Computed values

a Nb$_{2}$InC MAX phase(0001) slab in P6$_{3}$/mmc was studied in RPBE (remark: on the Nb side of (0001), next to Nb), where its RPBE activation energy for N$_{2}$* dissociation equals 0.81 eV and its E$_{ads}$(dissociated N$_{2}$, adjacent fragments, RPBE) equals -3.97 eV.
a tetragonal Nd$_{4}$GeSe$_{3}$(100) slab in I4/mmm was studied in RPBE (remark: on (100), next to Ge and Nd), where its RPBE activation energy for N$_{2}$* dissociation equals 2.45 eV, its RPBE activation energy for N$_{2}$ dissociation from the gas phase equals 2.26 eV, its E$_{ads}$(dissociated N$_{2}$, adjacent fragments, RPBE) equals -0.17 eV and its RPBE energy of the N$_{2}$ dissociation transition state relative to the gas-phase molecule and clean surface equals 2.263 eV.